Simulation summary

Ga2RuY6 [P-62m, no. 189], (10-10)-oriented surface, 13.4 Å thick film; optPBE-vdW (remark: doubtful: it includes the strain energy of another functional's geometry); surface energy σ 1.1 J m⁻²
CoRhMnTi [F-43m, no. 216], (110)-oriented surface, 4.2 Å thick film; AM05; surface energy σ 2.4 J m⁻²